DFT results

r2SCAN ΔSCF on r2SCAN+rVV10 geometries gives a C atom (in C5H8N2; bonded to 2 N, and to O of the surface) of reacted 1,3-dimethylimidazol-2-ylidene (turned into C5H8N2O (with O from the slab, with no bond to the surface)) on pristine Cu2O(111) (coverage 0.81 per nm²) (remark: its lab check passed, but had no case like this; another termination may be more stable; the surface is metastable, as it has a lower form; includes a rearrangement of the slab; other products may be lower; less sure, as electrons probably drifted into a level that the hole pulls down) a binding energy Eb of the carbon 1s level with respect to the vacuum level of the surface without adsorbates (calibrated to one measured line) of 293.64 eV.
PBEsol ΔSCF on r2SCAN+rVV10 geometries gives a C atom (bonded to 3 H and Pt; one of 2 alike) of intact adsorbed Pt(MeCp)Me3 on pristine RuAl(110) (coverage 1.00 per nm²) (remark: its lab check passed, but had no case like this; partly dissociated, with a bond stretched by over 18%; at best metastable, as a reacted form is lower) a binding energy of the C 1s photoemission line (zero at the Fermi level, calibrated using one measured line) of 283.33 eV.
PBEsol ΔSCF on r2SCAN+rVV10 geometries predicts that a C atom (bonded to 3 C and Pt) of intact adsorbed Pt(MeCp)Me3 on amorphous Al2O3 with 7.2 F per nm² (coverage 0.90 per nm²) (remark: its lab check passed, but had no case like this; one small patch, and a learned potential made the glass; the surface is metastable, as it has a lower form) has a binding energy Eb of the carbon 1s level with respect to the vacuum level of the surface without adsorbates (calibrated to one measured line) of 291.38 eV.
RPBE ΔSCF on r2SCAN+rVV10 geometries gives a C atom (in C2H6Al; bonded to 3 H and Al; C-Al 1.95 Å) of the adsorbed product of the step AlHMe2 → AlMe2* + H* on Co(0001) (clean surface) (coverage 1.19 per nm²) (remark: its lab check passed, but had no case like this; the product may have lower forms) a binding energy of the C 1s photoemission line (zero at the Fermi level, calibrated using one measured line) of 283.30 eV.
PBEsol ΔSCF on r2SCAN+rVV10 geometries predicts that a C atom (bonded to 2 F, and to 2 Ru of the surface) of intact adsorbed CF2 on Ru(0001) surface with a monolayer of hydrogen adsorbed at fcc hollow sites (coverage 0.99 per nm²) (remark: its lab check passed, but had no case like this; at best metastable, as a reacted form is lower; a bond of the surface opens) has a binding energy of the C 1s photoemission line (zero at the Fermi level, calibrated using one measured line) of 287.25 eV.
PBEsol ΔSCF on r2SCAN+rVV10 geometries gives a C atom (bonded to 3 H and O) of intact adsorbed Hf(MeCp)2Me(OMe) on amorphous SiO2 bearing 4.1 fluorine atoms per square nanometer (coverage 0.69 per nm²) (remark: its lab check passed, but had no case like this; one small patch, and a learned potential made the glass; the surface is metastable, as it has a lower form; partly dissociated, with a bond stretched by over 18%) a binding energy Eb of the carbon 1s level with respect to the vacuum level of the surface without adsorbates (calibrated to one measured line) of 292.09 eV.
r2SCAN ΔSCF on r2SCAN+rVV10 geometries predicts that a C atom (bonded to 3 H and N; one of 6 alike) of intact adsorbed HfCp(NMe2)3 on Ta(110) (clean surface) (coverage 0.81 per nm²) (remark: its lab check passed, but had no case like this; partly dissociated, with a bond stretched by over 18%) has a binding energy of the C 1s photoemission line (zero at the Fermi level, calibrated using one measured line) of 285.73 eV.
r2SCAN ΔSCF on r2SCAN+rVV10 geometries gives a C atom (in C8H18N2Ni; bonded to 3 H and C; C-C 1.52 Å; one of 4 alike) of the adsorbed product of the step Si-H* + Ni(iPr-amd)2 → Si-Ni(iPr-amd)* + HiPr-amd (iPr-amd = N,N'-diisopropylacetamidinato) on Si(100)-(2×1), with one H on each dimer atom (coverage 0.85 per nm²) (remark: its lab check passed, but had no case like this; the product may have lower forms) a binding energy Eb of the carbon 1s level with respect to the vacuum level of the surface without adsorbates (calibrated to one measured line) of 289.54 eV.
PBEsol ΔSCF on r2SCAN+rVV10 geometries gives a C atom (in a molecule with no bond to the surface; bonded to 3 H and C; one of 6 alike) of intact adsorbed W(NtBu)2(NMe2)2 on β-Si3N4(0001) surface with 6.0 NH2 and 6.0 NH groups per nm² (coverage 0.67 per nm²) (remark: its lab check passed, but had no case like this) a binding energy Eb of the carbon 1s level with respect to the vacuum level of the surface without adsorbates (calibrated to one measured line) of 289.09 eV.
r2SCAN ΔSCF on r2SCAN+rVV10 geometries predicts that a C atom (in CH3; bonded to 3 H, and to C of the surface) of reacted InMe3 (split into CH3In (on C and Si), CH3 (on Si) and CH3 (on C)) on adsorbate-free 4H-SiC(11-20) surface (coverage 0.93 per nm²) (remark: its lab check passed, but had no case like this; other products may be lower) has a binding energy Eb of the carbon 1s level with respect to the vacuum level of the surface without adsorbates (calibrated to one measured line) of 289.93 eV, a C 1s BE shift from the substrate signal of 2.13 eV, an initial-state part of BE(C 1s) − BE(substrate C 1s) of 1.01 eV and a final-state contribution to the C 1s core-level shift relative to the substrate peak of 1.12 eV.
HSE06 ΔSCF on r2SCAN+rVV10 geometries predicts that a C atom (bonded to 2 H and 2 C; one of 2 alike) of intact adsorbed BuSH on OH-terminated m-ZrO2(-111) (4.5 bridging OH nm⁻²) (coverage 0.75 per nm²) (remark: its lab check passed, but had no case like this; at best metastable, as a reacted form is lower; a bond of the surface opens) has a binding energy Eb of the carbon 1s level with respect to the vacuum level of the surface without adsorbates (calibrated to one measured line) of 289.68 eV.
HSE06 ΔSCF on r2SCAN+rVV10 geometries predicts that a C atom (in C3H9Si; bonded to 3 H and Si; C-Si 1.88 Å) of reacted SiMe3Cl (split into C3H9Si (on O) and Cl (on Ti)) on TiO2(110) (rutile, clean surface) (coverage 0.87 per nm²) (remark: its lab check passed, but had no case like this; other products may be lower) has a binding energy Eb of the carbon 1s level with respect to the vacuum level of the surface without adsorbates (calibrated to one measured line) of 289.60 eV.
RPBE ΔSCF on r2SCAN+rVV10 geometries gives a C atom (in CO; bonded to O, and to 4 Cu of the surface) of reacted W(CO)6 (split into C5O5W (on Cu) and CO (on Cu)) on Cu(100) (clean surface) (coverage 0.99 per nm²) (remark: its lab check passed, but had no case like this; other products may be lower) a binding energy of the C 1s photoemission line (zero at the Fermi level, calibrated using one measured line) of 285.34 eV.
r2SCAN ΔSCF on r2SCAN+rVV10 geometries predicts that a C atom (in C8H19N2OW; bonded to N and 3 C; one of 2 alike) of the adsorbed product of the step O-W(NtBu)2(NMe2)* + H2O → O-W(NtBu)2(OH)* + HNMe2 (earlier: W(NtBu)2(NMe2)2 binds at O-H and loses NMe2 as HNMe2) on amorphous InGaZnO4 surface with OH at an areal density of 6.9 nm⁻² (coverage 0.86 per nm²) (remark: its lab check passed, but had no case like this; one small patch, and a learned potential made the glass; the surface is metastable, as it has a lower form; the product may have lower forms) has a binding energy Eb of the carbon 1s level with respect to the vacuum level of the surface without adsorbates (calibrated to one measured line) of 290.73 eV.
r2SCAN ΔSCF predicts that a C atom (bonded to 5 Ti at 2.00 to 2.11 Å; 2.0 Å from the defect's centre; 2.2 Å into the electrode from the electrode's other outer plane) at a Ti vacancy (4.1 Å into the electrode from the electrode's outer plane) in a stack of m-phase HfO2(001) contacted on both sides by Ti3AlC(001) (remark: atoms' shifts narrowly missed their lab check; one small model of the interface; the stack's own moments are left out) has a C 1s CEBE (zero at EF, scale calibrated to one measured line) of 281.59 eV and a C 1s BE shift vs. the mean BE inside the defect-free electrode of -0.39 eV.
PBEsol ΔSCF on r2SCAN+rVV10 geometries gives a C atom (in CH3; bonded to 3 H, and to In of the surface) of the adsorbed product of the step InMe3 → InMe2* + Me* on pristine InAs(110) (coverage 0.64 per nm²) (remark: its lab check passed, but had no case like this; the product may have lower forms) a binding energy Eb of the carbon 1s level with respect to the vacuum level of the surface without adsorbates (calibrated to one measured line) of 287.87 eV.
r2SCAN ΔSCF on r2SCAN+rVV10 geometries predicts that a C atom (bonded to H, 2 C and Ru; one of 4 alike) of intact adsorbed Ru(EtCp)2 on W(110) (clean surface) (coverage 0.88 per nm²) (remark: its lab check passed, but had no case like this; partly dissociated, with a bond stretched by over 18%; a charge-transfer final state, so the main line may lie higher) has a binding energy of the C 1s photoemission line (zero at the Fermi level, calibrated using one measured line) of 284.60 eV.
RPBE ΔSCF on r2SCAN+rVV10 geometries gives a C atom (in C3H9Si; bonded to 3 H and Si; one of 2 alike) of reacted SiMe3F (split into C3H9Si (on Si and Ti) and F (on Ti)) on pristine (001) facet of C54-type TiSi2 (coverage 0.64 per nm²) (remark: its lab check passed, but had no case like this; the thin slab distorts; the surface is metastable, as it has a lower form; other products may be lower) a binding energy of the C 1s photoemission line (zero at the Fermi level, calibrated using one measured line) of 284.44 eV.
r2SCAN ΔSCF on r2SCAN+rVV10 geometries gives a C atom (bonded to H, 2 C and Hf; one of 5 alike) of intact adsorbed HfCp(NMe2)3 on La2O3(0001) (hexagonal phase, clean surface) (coverage 0.83 per nm²) (remark: its lab check passed, but had no case like this; a little less sure, as it converged slowly) a binding energy Eb of the carbon 1s level with respect to the vacuum level of the surface without adsorbates (calibrated to one measured line) of 288.96 eV.
r2SCAN ΔSCF on r2SCAN+rVV10 geometries predicts that a C atom (in C2H5; bonded to 2 H and C, and to Ga of the surface; one of 2 alike) of reacted AlEt3 (split into C2H5Al (on Ga and N) and 2 × C2H5 (on Ga)) on pristine GaN(10-10) (coverage 1.01 per nm²) (remark: its lab check passed, but had no case like this; other products may be lower) has a binding energy Eb of the carbon 1s level with respect to the vacuum level of the surface without adsorbates (calibrated to one measured line) of 288.61 eV.
RPBE ΔSCF on r2SCAN+rVV10 geometries predicts that a C atom (in C12H27HfO3; bonded to 3 H and C; one of 9 alike) of reacted Hf(OtBu)4 (split into C12H27HfO3 (on O) and C4H9O (on Mo)) on Mo(110), with half a layer of O in threefold hollows (2×1) (coverage 0.55 per nm²) (remark: its lab check passed, but had no case like this; other products may be lower) has a binding energy of the C 1s photoemission line (zero at the Fermi level, calibrated using one measured line) of 284.69 eV.
HSE06 ΔSCF on r2SCAN+rVV10 geometries gives a C atom (in C4H10AlO; bonded to 3 H and Al) of the adsorbed product of the step O-H* + AlMe2(OiPr) → O-AlMe(OiPr)* + CH4 on (010) β-Ga2O3 hydroxylated to 5.8 bridging and 5.8 terminal OH/nm² (coverage 0.73 per nm²) (remark: its lab check passed, but had no case like this; the product may have lower forms) a binding energy Eb of the carbon 1s level with respect to the vacuum level of the surface without adsorbates (calibrated to one measured line) of 288.39 eV.
r2SCAN ΔSCF on r2SCAN+rVV10 geometries predicts that a C atom (in C6H19HfN3; bonded to 3 H and N; C-N 1.47 Å; one of 2 alike) of reacted Hf(NMe2)4 (split into C6H19HfN3 (with H from the slab, on Hf and O) and C2H7N (with H from the slab, with no bond to the surface)) on hydroxylated monoclinic HfO2(-111), with 2.3 terminal OH, 2.3 bridging OH and 2.3 H2O per nm² (coverage 0.76 per nm²) (remark: its lab check passed, but had no case like this; other products may be lower) has a binding energy Eb of the carbon 1s level with respect to the vacuum level of the surface without adsorbates (calibrated to one measured line) of 291.28 eV.
r2SCAN ΔSCF on r2SCAN+rVV10 geometries predicts that a C atom (bonded to H, N and C, and to Si of the surface) of intact adsorbed pyrrole on NiSi(010) (clean surface, Pnma indexing, b = shortest axis) (coverage 0.89 per nm²) (remark: its lab check passed, but had no case like this; the thin slab distorts; the surface is metastable, as it has a lower form) has a binding energy of the C 1s photoemission line (zero at the Fermi level, calibrated using one measured line) of 285.41 eV.
r2SCAN ΔSCF on r2SCAN+rVV10 geometries gives a C atom (in C2H6In; bonded to 3 H and In; C-In 2.17 Å) of reacted InMe3 (split into C2H6In (on In and P) and CH3 (on P)) on pristine InP(110) (coverage 0.68 per nm²) (remark: its lab check passed, but had no case like this; other products may be lower) a binding energy Eb of the carbon 1s level with respect to the vacuum level of the surface without adsorbates (calibrated to one measured line) of 287.98 eV.
r2SCAN ΔSCF on r2SCAN+rVV10 geometries gives a C atom (in C3H9Sn; bonded to 3 H and Sn; one of 3 alike) of the adsorbed product of the step O-H* + SnMe4 → O-SnMe3* + CH4 on hydroxylated w-ZnO(0001) with a bridging OH coverage of 5.6 nm⁻² (coverage 0.92 per nm²) (remark: its lab check passed, but had no case like this; the slab has an unscreened polarization field; the slab's own field lowers the top's lines by roughly 0.2 eV against the substrate's; the product may have lower forms) a binding energy Eb of the carbon 1s level with respect to the vacuum level of the surface without adsorbates (calibrated to one measured line) of 288.29 eV.
r2SCAN ΔSCF on r2SCAN+rVV10 geometries gives a C atom (bonded to 3 H and N) of intact adsorbed MeNH2 on Ir(111), with a quarter layer of O in fcc hollows (2×2) (coverage 0.98 per nm²) (remark: its lab check passed, but had no case like this) a binding energy of the C 1s photoemission line (zero at the Fermi level, calibrated using one measured line) of 285.49 eV.
PBEsol ΔSCF on r2SCAN+rVV10 geometries predicts that a C atom (bonded to 3 H and N; C-N 1.47 Å; one of 2 alike) of intact adsorbed Sn(NMe2)4 on pristine GaAs(110) (coverage 0.74 per nm²) (remark: its lab check passed, but had no case like this; partly dissociated, with a bond stretched by over 18%) has a binding energy Eb of the carbon 1s level with respect to the vacuum level of the surface without adsorbates (calibrated to one measured line) of 290.03 eV.
PBEsol ΔSCF on r2SCAN+rVV10 geometries predicts that a C atom (bonded to O and Co, and to Ti of the surface; one of 2 alike) of intact adsorbed CoCp(CO)2 on pristine TiN(100) (coverage 0.86 per nm²) (remark: its lab check passed, but had no case like this; partly dissociated, with a bond stretched by over 18%) has a binding energy of the C 1s photoemission line (zero at the Fermi level, calibrated using one measured line) of 286.06 eV.
HSE06 ΔSCF on r2SCAN+rVV10 geometries predicts that a C atom (bonded to 3 H and N; one of 4 alike) of intact adsorbed Hf(NEtMe)4 on pristine MgO(100) (coverage 0.71 per nm²) (remark: its lab check passed, but had no case like this) has a binding energy Eb of the carbon 1s level with respect to the vacuum level of the surface without adsorbates (calibrated to one measured line) of 289.90 eV.
PBEsol ΔSCF on r2SCAN+rVV10 geometries gives a C atom (bonded to 3 H and C; one of 2 alike) of intact adsorbed AlMe2(OiPr) on bare cubic TaN(100), distorted (coverage 0.65 per nm²) (remark: its lab check passed, but had no case like this; the thin slab distorts; the surface is metastable, as it has a lower form; the slab is probably too thin, so it may be 0.4 eV off; the hole is probably overscreened in this small cell) a binding energy of the C 1s photoemission line (zero at the Fermi level, calibrated using one measured line) of 285.74 eV.
PBEsol ΔSCF on r2SCAN+rVV10 geometries gives a C atom (in C6H14N; bonded to 3 H and C; C-C 1.54 Å; one of 2 alike) of the adsorbed product of the step SiH3(NiPr2) → SiH3* + NiPr2* on pristine AlN(10-10) (coverage 1.08 per nm²) (remark: its lab check passed, but had no case like this; the product may have lower forms) a binding energy Eb of the carbon 1s level with respect to the vacuum level of the surface without adsorbates (calibrated to one measured line) of 289.84 eV.